{"compound": "tetragonal MgHfRh₄Zn₂", "space_group": "P4/mmm, no. 123", "method": "DFT-LDA", "formation energy [eV/atom]": -0.66}
{"compound": "chalcopyrite MgSiN₂", "space_group": "I4̄2d, no. 122", "system": "+1.5% uniaxial strain along [110]", "method": "r²SCAN", "volume [Å³/atom]": 10.6}